Simulation summary

[r²SCAN+rVV10] bare TiN(100), reaction [C4H4N]* + Ru(EtCp)2 → EtCp* + [C4H4N]Ru(EtCp)* (Ru(EtCp)2 = bis(ethylcyclopentadienyl)ruthenium) at a full inhibitor layer of pyrrole (bound by pyrrole → C4H4N* + ½ H2; 3.9 per nm²), 1.78 nm² cell (remark: not checked against measurements): reaction energy (from the separated reactants to the adsorbed products) = 1.60 eV
[optB88-vdW//rev-vdW-DF2] CCHCHCHC* + O* → CCHCHCC* + OH* step on the (110) surface of Mo (remark: not checked against measurements): reaction energy (each species adsorbed separately) = 0.79 eV
[r²SCAN+rVV10] a-SiO2 slab with 4.1 surface OH per nm², reaction Mo(cht)(CO)3 → Mo(cht)(CO)2* + CO (Mo(cht)(CO)3 = tricarbonyl(cycloheptatriene)molybdenum) at a full inhibitor layer of bis(dimethylamino)dimethylsilane (bound by SiMe2(NMe2)2 + H* → SiC4H12N* + C2H7N; 2.1 per nm²), less one molecule per cell,, slab cell with a surface area of 1.45 nm² (remark: not checked against measurements; one patch of a glass that a learned potential made; the reference layer relaxed to a lower form; the separated products may be too high; the slab has a lower form): reaction energy (from the separated reactants to the separated products) = 1.44 eV
[RPBE//rev-vdW-DF2] breakdown of Ru(C2H4)Cl(CO)3 already adsorbed on ruthenium (0001) into RuCl(CO)3* and C2H4* (remark: this method puts whole depositions too far uphill; a ligand is bound by another atom than usual): reaction energy (each species adsorbed separately) = -0.38 eV
[ωB97M-V//r²SCAN+rVV10] Si(001)-(2×1)-Cl surface, reaction SiH2(g) + Cl* → SiH2Cl* (insertion in a surface bond) at a surface Si atom, lateral cell area of 2.36 nm² (remark: not checked against measurements; a structure isn't fully relaxed): reaction energy (from the separated reactants to the product) = -2.62 eV
[RPBE//r²SCAN+rVV10] clean (111) surface of copper, reaction BuPO3H2 → O2P(OH)Bu* + H* (by O-H scission; BuPO3H2 = butylphosphonic acid), slab cell with a surface area of 1.48 nm² (remark: not checked against measurements): reaction energy (from the separated reactants to the adsorbed products, with the surface annealed) = 0.39 eV
[rev-vdW-DF2//r²SCAN+rVV10] amorphous MoO3 with 4.1 × 10¹⁴ OH/cm² (model of Mo native oxide), reaction Ru(tmm)(CO)3 → C7H5O3Ru* + H* (by C-H scission; Ru(tmm)(CO)3 = tricarbonyl(trimethylenemethane)ruthenium), slab cell with a surface area of 1.46 nm² (remark: not checked against measurements; one patch of a glass that a learned potential made): reaction energy (from the separated reactants to the adsorbed products) = -0.83 eV